Formula; Symmetry; Case; Theory; Remark; Lowest optical phonon frequency at Γ (imaginary shown as negative) [cm-1]
europium manganese cobalt phosphide (EuMnCoP2); I-4m2, #119; -; r²SCAN; doubtful: it relaxed to a cell whose proportions differ from the given one's by over 8%; 89.40
WCu3 intermetallic; Pm-3m, #221; on the lattice of WRu3; HSE; -; 120.1